First-principles data

silver vanadium fluoride (AgVF6) [C2/m], (100) surface plane, 11.8 Å slab | MS1 | electron affinity: 6.4 eV
C14 TaV2, neutral Ta vacancy (Vac_Ta), 36 atoms per supercell | DFT-LDA | density of states within about 0.4 eV of the Fermi level: 1.146 states/eV per atom
Ti5VC3N3 [Pm], neutral Ti vacancy (next to 1 C and 5 N), 24-atom cell | r2SCAN meta-GGA | density of states within about 0.4 eV of the Fermi level: 0.276 states/eV per atom
RbCuO2 [Cmcm], (100) surface, 7.3 Å film | HSE06 hybrid DFT | calculated smallest direct gap: 2.722 eV
Cu2C2N2SeS [Pm] | evGW0@r²SCAN | calculated band gap: 3.2 eV
half-Heusler VRuSb | HSE06 hybrid DFT (remark: doubtful: it includes the strain energy of another functional's geometry) | formation energy: -0.4 eV per atom
cubic antiperovskite Ca3GeO [Pm-3m], W-on-Ca substitution (WCa), sublattice concentration 1/24 | HSE06 hybrid DFT | net spin moment of the cell: 4 μB
tin bismuth telluride (Sn3BiTe4) [R-3m], (10-10) surface plane, 4.0 Å slab | DFT (PBEsol) (remark: doubtful: the cells may differ in a second way, such as a distortion that only some of them made, so their differences needn't come from the stated change) | surface energy: 0.3 J/m²
Mg3Ir2Cu intermetallic [Cmmm] | PET-MAD-S 1.6 (machine-learned potential) | shear modulus (Hill average): 67.58 GPa | Young's modulus (Hill average): 170.1 GPa | Poisson's ratio (Hill average): 0.258 | longitudinal speed of sound in a polycrystal: 4.602 km/s | transverse speed of sound in a polycrystal: 2.627 km/s | elastic Debye temperature: 354.6 K
TiRuPtAl intermetallic [P4mm], (110) surface plane, 6.6 Å slab | r²SCAN+D3(BJ) | calculated band gap: 0.0 eV
FeSbTe [Pnma] | DFT (PBEsol) (remark: not the ground state) | density of states within about 0.4 eV of the Fermi level: 1.059 states/eV per atom | spin polarisation near the Fermi level: -55.53 % | highest zone-centre vibration of the computed cell: 253.7 cm⁻¹ | largest spin moment on one atom: 2.283 μB
zinc gallium tin antimonide (ZnGaSnSb3) [Imm2], neutral Sb vacancy (VSb) (next to 2 Sn and 2 Zn), 30 atoms per supercell | r2SCAN meta-GGA | mean outward shift of the defect site's first shell of neighbours: -0.055 Å | largest shift of a host atom: 0.498 Å
ordered Sc1.5Al0.5N [P63/mmc], neutral Al vacancy (VAl), 48-atom supercell, elemental reference states | DFT-LDA (remark: doubtful: it includes the strain energy of another functional's geometry) | formation energy: 2.2 eV
Au3Ag5 [I-4m2], (100) surface, 10.2 Å film | DFT (PBEsol) | density of states within about 0.2 eV of the Fermi level: 0.252 states/eV per atom
La5CoSn intermetallic [P4/mmm], neutral antisite Sn on the Co sublattice (SnCo), 28 atoms per supercell | r2SCAN meta-GGA | density of states within about 0.4 eV of the Fermi level: 0.994 states/eV per atom
sodium chromium oxide (Na3CrO4) [I-42m] | GAM (remark: doubtful: it includes the strain energy of another functional's geometry) | formation energy: -1.6 eV per atom
lithium aluminum sulfide (Li5AlS4) [P21/m], neutral native Al interstitial (Al_i), 40-atom supercell, elemental reference states | HSE06 hybrid DFT (remark: doubtful: it includes the strain energy of another functional's geometry) | formation energy: 4.7 eV
NaTlO2 [I41/amd], (101) surface, 8.5 Å film | GAM | ionization energy: 4.7 eV
SnGeBi4Te8 [P2/m], two-dimensional (2D) nanosheet, 1L | rVV10 | calculated band gap: 0.7 eV
MnSn2SbO8 [Cmmm] | rMGGAC | density of states within about 0.4 eV of the Fermi level: 0.064 states/eV per atom | spin polarisation near the Fermi level: 100 % | largest spin moment on one atom: 3.763 μB
Ba2Ag, (100) film, about 12 Å thick, with Cu for the outermost Ag | DFT (PBEsol) | density of states within about 0.2 eV of the Fermi level: 1.036 states/eV per atom
Ba5Ca intermetallic [P-62m] | HSE06 hybrid DFT | volume: 63 Å³ per atom
cinnabar-type mercury selenide, S-on-Se substitution (SSe), sublattice concentration 1/12 | DD-PBE0 | calculated widest gap near the Fermi level: 1.403 eV | calculated gap between filled and empty levels: 1.403 eV; vs experiment: undoped HgSe (F-43m): band gap 0.0 eV (zero-gap material)
manganese chromium iron silicide (Mn3Cr5Fe3Si5) [R3m] | DFT (PBEsol) (remark: doubtful) | density of states within about 0.4 eV of the Fermi level: 0.894 states/eV per atom | spin polarisation near the Fermi level: 43.26 % | shear modulus (Hill average): 72.66 GPa | Young's modulus (Hill average): 194.6 GPa | highest zone-centre vibration of the computed cell: 421.8 cm⁻¹ | largest spin moment on one atom: 2.063 μB